Formula, Symmetry, Case, Functional, Remark, Result
Rh₃W, P6₃/mmc, "copper incorporated on the tungsten sublattice (Cu_W), substituted fraction x = 1/6", vdW-DF2, doubtful: it includes the strain energy of another functional's geometry, substitutional energy 0.91 eV
NiIr₂Fe, I4̄m2, -, DFT-LDA, -, magnetization M 0.59 μB/atom
Ti5GeSb2, I4/mcm, "(101) surface, 11.5 Å film", DFT-LDA, -, electron work function 4.01 eV
NiPt₂Co₃Si₃(112̄0) surface, P3m1, film thickness 7.6 Å, GGA-PBEsol, -, nearest-neighbor distance averaged over all atoms 2.285 Å; film thickness t from the outermost nuclear positions 5.936 Å; minimum nearest-neighbour distance 2.216 Å
Ir₂Sc₃Mg(110) surface, P4/mmm, film thickness 6.6 Å, r2SCAN+SOC, doubtful, D(E) averaged from about 0.2 eV below to about 0.2 eV above EF 0.822 states/eV per atom
AlZnV₄C₂(112̄0) surface, P6̄m2, film thickness 7.2 Å, GGA-PBEsol, -, surface energy σ 3.08 J/m2
MgYAl, P63/mmc, "(10-10) surface, 8.7 Å film", HSEsol, -, D(E) averaged from about 0.2 eV below to about 0.2 eV above EF 0.844 states/eV per atom
Ba2Bi, I4/mmm, "(100) surface, 10.4 Å film", WC, -, electron work function 0.68 eV